With r2SCAN, we obtain for orthorhombic Ba2Rh4Ge2AsP (space group Amm2) an average distance from As to its 4 nearest neighbors of 2.428 Å.
With r2SCAN, we obtain for L-Mg2NF (at 5 GPa) a computed bandgap energy of 3.1 eV.
Calculations on tetragonal Fr5CuO2Te (space group P4/mmm) (-1% biaxial strain in the (110) plane) with HISS yield a computed direct gap Eg,dir of 1.963 eV.
Calculations on Cs3RbAg2P2 (space group Pm) with r2SCAN yield a volume per atom of 34 Å^3/atom.